Calculated properties

Within DFT-r2SCAN, an O atom (bonded to 1 In, 1 Ga and 1 Zn; 3.01 Å from the defect) at an O vacancy holding two H (charge 0; as two H on metals; the missing O was bonded to 1 In, 1 Ga and 1 Zn; nearest metals Ga at 1.9 Å, Zn at 2.3 Å, In at 2.5 Å, Ga at 2.8 Å and Ga at 3.1 Å) in amorphous InGaZnO4 (remark: such values missed their lab check; a learned potential made the glass; includes a lasting rearrangement of the glass) is found to have a quadrupole coupling C_Q of ¹⁷O of -3.46 MHz and a field-gradient asymmetry η of 0.73.
Within DFT-r2SCAN, the point defect Si(i) in β-Si3N4 (M_tot = 1 μ_B at q = +1, M_tot = 0 μ_B at q = 0) (remark: the spin is unsure; this method missed its lab check) is found to have a transition level above valence band (+1/0) of 2.97 eV and a transition level below conduction band (+1/0) of 2.02 eV.